Computed values

Task: estimate the r2SCAN result for monoclinic H2 Hg3 K2 O10 V2 [C2/m, monoclinic].
Answer: electrons per atom (filled shells, O 2p) 5.0, band centre from the valence band top (filled shells, O 2p) -2.34 eV, electrons per atom (filled shells, H 1s) 0.3 and band centre from the valence band top (filled shells, H 1s) -6.38 eV

Q: What does r2SCAN+rVV10 give for TaVSe4 [C2/m]?
A: The electrons per atom (filled shells, Ta 5d) is 3.7, the electrons per atom (filled shells, V 3d) is 3.8, the band centre from the Fermi level (filled shells, V 3d) is -1.96 eV, the electrons per atom (filled shells, Se 4p) is 4.4 and the band centre from the Fermi level (filled shells, Se 4p) is -3.20 eV.

Task: estimate the r2SCAN result for orthorhombic O7 Tl2 U2 [Imma, orthorhombic].
Answer: electrons per atom (filled shells, U 5f) 2.5, band centre from the valence band top (filled shells, U 5f) -1.96 eV, electrons per atom (filled shells, O 2p) 4.5 and band centre from the valence band top (filled shells, O 2p) -2.27 eV

Q: What does r2SCAN give for tetragonal Gd2 Re3 Si5 [P4/mnc, tetragonal]?
A: The electrons per atom (filled shells, Si 3p) is 2.7 and the band centre from the Fermi level (filled shells, Si 3p) is -4.04 eV.

Task: estimate the r2SCAN result for orthorhombic Ag2 La3 Zn3 [Cmcm, orthorhombic].
Answer: electrons per atom (filled shells, Zn 3d) 9.9 and band centre from the Fermi level (filled shells, Zn 3d) -7.33 eV

Q: What does r2SCAN give for Rb2PtF8 [C2/m]?
A: The electrons per atom (filled shells, Rb 4p) is 6.0, the band centre from the valence band top (filled shells, Rb 4p) is -7.18 eV, the electrons per atom (filled shells, Pt 5d) is 7.0, the band centre from the valence band top (filled shells, Pt 5d) is -4.37 eV, the electrons per atom (filled shells, F 2p) is 5.5 and the band centre from the valence band top (filled shells, F 2p) is -2.51 eV.

Q: What does r2SCAN give for tetragonal Ba2 Cu3 Ge4 In1 [P-4m2, tetragonal]?
A: The electrons per atom (filled shells, In 5p) is 2.2, the band centre from the Fermi level (filled shells, In 5p) is -4.10 eV, the electrons per atom (filled shells, Ge 4s) is 1.6, the band centre from the Fermi level (filled shells, Ge 4s) is -8.17 eV, the electrons per atom (filled shells, Ge 4p) is 3.3 and the band centre from the Fermi level (filled shells, Ge 4p) is -2.53 eV.

Q: What does r2SCAN give for hexagonal C2 Cr4 Ge1 S1 [P-6m2, hexagonal]?
A: The electrons per atom (filled shells, Cr 3d) is 4.9, the band centre from the Fermi level (filled shells, Cr 3d) is -2.82 eV, the electrons per atom (filled shells, Ge 4s) is 1.5, the band centre from the Fermi level (filled shells, Ge 4s) is -8.79 eV, the electrons per atom (filled shells, Ge 4p) is 2.8 and the band centre from the Fermi level (filled shells, Ge 4p) is -3.37 eV.